DFT results

* IrAlO₄ (Cmmm): MS0 density of states within about 0.2 eV of the Fermi level 0.385 states/eV per atom
* MgPtZn (Amm2): HSE06 hybrid DFT density of states within about 0.2 eV of the Fermi level 0.219 states/eV per atom
* Zr₂Co₂FeNi (C2/m): HSE06 hybrid DFT density of states within about 0.2 eV of the Fermi level 0.529 states/eV per atom, spin polarisation near the Fermi level 7.50 %, largest spin moment on one atom 3.218 μB
* MgTaRu₂ (Fm-3m): r²SCAN+rVV10 density of states within about 0.2 eV of the Fermi level 0.722 states/eV per atom, mean Fermi velocity 4.208 10⁵ m/s
* CaLiSb (I4/mmm): PBEsol+D3(BJ) density of states within about 0.2 eV of the Fermi level 0.269 states/eV per atom
* Mg₂Ni₃As (R-3m): HSE06 hybrid DFT density of states within about 0.2 eV of the Fermi level 0.392 states/eV per atom
* HfSc2B6 (P6/mmm): MS2 density of states within about 0.2 eV of the Fermi level 0.225 states/eV per atom
* BaTiAs₂ (P6₃/mmc): r2SCAN meta-GGA density of states within about 0.2 eV of the Fermi level 0.239 states/eV per atom
* Hf₃S₂Se₃Te (P3m1): r²SCAN+rVV10 density of states within about 0.2 eV of the Fermi level 0.167 states/eV per atom
* LaCu₂GaGe (I4mm), using the LaRh₂GaGe cell parameters: HSE06 hybrid DFT density of states within about 0.2 eV of the Fermi level 0.308 states/eV per atom
* CuTl₃Sb₂Te₂ (P-4m2): HISS density of states within about 0.2 eV of the Fermi level 0.024 states/eV per atom
* Fe₂NiPd (Cmmm): GGA-PBEsol density of states within about 0.2 eV of the Fermi level 0.610 states/eV per atom, mean Fermi velocity 4.391 10⁵ m/s, spin polarisation near the Fermi level -50.67 %, shear modulus (Hill average) 98.08 GPa, Young's modulus (Hill average) 253.7 GPa, largest spin moment on one atom 2.761 μB
* Ni2Cu2Al (I4/mmm), +1% biaxial strain in the (001) plane: GGA-PBEsol density of states within about 0.2 eV of the Fermi level 0.460 states/eV per atom, energy relative to the unstrained cell 0.719 meV/atom, mean in-plane stress, positive in tension 0.886 GPa
* Zn2Al (Cmmm): optB86b-vdW density of states within about 0.2 eV of the Fermi level 0.282 states/eV per atom
* Zr₂TiSn (P4/mmm): HSE06 hybrid DFT density of states within about 0.2 eV of the Fermi level 0.737 states/eV per atom, mean Fermi velocity 3.151 10⁵ m/s
* MoTa₃Nb₂C₃ (P3m1): OFR2 (remark: doubtful) density of states within about 0.2 eV of the Fermi level 0.347 states/eV per atom